DFT results

- interstitial H in amorphous In-Ga oxide (In:Ga = 2:1), mean over sites, Fermi level at the conduction band minimum, against ½H2: HISS (remark: a learned potential made the glass; not checked against measurements) E^f (q = +1) -0.62 eV, defect formation energy ΔE$_f$(q = -1) with q = -1 limited to hydride geometries 0.90 eV
- H + MoBr$_4$ → HBr + MoBr$_3$ (abstraction, gas phase): PBE0-D3(BJ)//ωB97X-D3(BJ) (remark: the same calculation in ωB97M-V missed its lab check on transition metals' reaction enthalpies) ΔH$_{rxn}$ at 298 K -75.5 kJ/mol